Computed values

## B<sub>2</sub>H<sub>6</sub> on Ru(0001) bearing a (2×2) quarter layer of O at hcp sites, molecularly adsorbed at 0.99 per nm²
r2SCAN+rVV10 results
remark: at best metastable, as a reacted form is lower in r2SCAN+rVV10
shortest B(adsorbate)-Ru(surface) bond length: 2.60 Å
shortest H(adsorbate)-Ru(surface) bond length: 1.77 Å
largest adsorption-induced change in B-H bond length: 0.076 Å